r²SCAN+U run on Ba3La7Cr7Ti3O30 (P1) finished: bulk modulus = 186 GPa
r2SCAN meta-GGA run on CuPd3Pt4 (C2/m) finished: bulk modulus = 226 GPa
r2SCAN meta-GGA run on Ti3W2O12 (Pbcn) finished: bulk modulus = 62 GPa
r²SCAN+rVV10 run on Cs3TeSe (P-6) finished: bulk modulus = 14 GPa